Formula, System, Functional, Remark, d_min(Zn–O) [Å], Longest Zn–O bond length [Å]
amorphous InGaZnO4 with 6.9 OH per nm², "surface Zn atom (bonded to 4 O; 2.5 Å below the adsorbate-free surface's top heavy atom) beside reacted ClF3 (split into ClF2O (with O from the slab, on In) and F (on In)), coverage 0.86 per nm²", r2SCAN+rVV10, "one small patch, and a learned potential made the glass; the surface is metastable, as it has a lower form; other products may be lower", 1.86, 2.07